The reaction HfCl4 → HfCl3* + Cl* at a full inhibitor layer of acetic acid (bound by AcOH → C2H3O2* + ½ H2; 7.2 per nm²), less one molecule per cell, on clean Pt(111) (surface cell area 1.67 nm²) was studied in r2SCAN+rVV10 (remark: an inhibitor lifts off the surface, over an unknown barrier; includes a rearrangement of the surface; the inhibitors move aside, over an unknown barrier), where its Bader partial charge on the reacting Pt atom in the transition-state structure equals 0.13 e, its Bader partial charge on the reacting Hf atom in the transition-state structure equals 2.61 e and its Bader partial charge on the reacting Cl atom in the transition-state structure equals -0.50 e.